First-principles data

hexagonal MgS (P63mc), neutral missing Mg atom (v_Mg) (site 3 of 4), 64-atom cell, S-rich | r²SCAN | formation energy 3.04 eV
Sn3PbO4, neutral Pb vacancy in a sheet, 32-atom cell | r2SCAN+rVV10 (remark: doubtful) | electron affinity 4.47 eV
tetragonal LaOI (P4/nmm), atomically thin sheet, 2 layers | PBE+D3(BJ) | electron affinity 3.12 eV
trigonal NbMoAs2 (P-3m1) | GGA-PBEsol | lattice constant a 6.655 Å | lattice constant c 6.850 Å
wurtzite AlP | HSE06@PBE | calculated band gap 2.68 eV; vs measured: AlP (phase not stated): band gap = 2.45 eV (approximate)
tetragonal Ta2Ga3 (P4/m), Ga-site In (In_Ga) (next to 4 Ga and 8 Ta), 1 in 18 | GGA-PBE | substitution energy 0.73 eV
vacancy-ordered double perovskite Cs2HfCl6(111) slab, 11.9 Å film | HSE06@PBE | electron affinity 1.93 eV
monoclinic K6Cl5Br(110) slab (P2/m), 11.8 Å film | HSE | calculated smallest direct gap 4.498 eV